[r2SCAN+rVV10] AlAgMg₂Te₄ (#121): hole mass (harmonic mean over directions) = 0.478 m_e
[r²SCAN] Ga₂CS (#122): hole mass (harmonic mean over directions) = 0.341 m_e, shear modulus (Hill average) = 70.88 GPa, Young's modulus (Hill average) = 176.3 GPa, elastic constant C11 = 179.9 GPa, elastic constant C12 = 77.63 GPa
[r²SCAN] ScAl4N5 (Immm), -1.2% biaxial strain in the (001) plane: hole mass (harmonic mean over directions) = 0.512 m_e, median energy of the optical transitions = 9.207 eV, energy relative to the unstrained cell = 5.434 meV/atom, mean in-plane stress, positive in tension = -7.952 GPa
[r²SCAN] MgUSr₂O₆ (#225): hole mass (harmonic mean over directions) = 3.092 m_e, shear modulus (Hill average) = 61.11 GPa, Young's modulus (Hill average) = 157.2 GPa, elastic constant C11 = 206.6 GPa, elastic constant C12 = 80.78 GPa
[r²SCAN] YSiNO2 (Imma): hole mass (harmonic mean over directions) = 0.623 m_e
[vdW-DF-C09] HgO (P3221) (remark: doubtful): hole mass (harmonic mean over directions) = 1.062 m_e
[GGA-PBEsol] BaSr₂AsPO₈ (#160) (remark: doubtful): hole mass (harmonic mean over directions) = 2.307 m_e
[OFR2] ScCdPS (#160): hole mass (harmonic mean over directions) = 1.807 m_e
[GGA-PBEsol] Sr₂As₂O₂S₃ (#12): hole mass (harmonic mean over directions) = 0.370 m_e
[LDA] Sn₂LiNaCl₆ (#146): hole mass (harmonic mean over directions) = 1.674 m_e
[r²SCAN] TiAg₃NaTe₄ (#215): hole mass (harmonic mean over directions) = 0.487 m_e
[r²SCAN] Be₃Cd₅Se₆Te₂ (#160): hole mass (harmonic mean over directions) = 0.317 m_e
[LDA] AlZn₃ScO₆ (#160), at 3 GPa: hole mass (harmonic mean over directions) = 1.115 m_e
[N12] Zr₂S₃Se (#6): hole mass (harmonic mean over directions) = 0.768 m_e
[r²SCAN] Al₄Ga₃InAs₈ (#5), at 1.5 GPa: hole mass (harmonic mean over directions) = 0.202 m_e
[GGA-PBEsol] ZrHfSi₂O₈ (#8), using the HfZrTi₂O₈ cell parameters: hole mass (harmonic mean over directions) = 2.947 m_e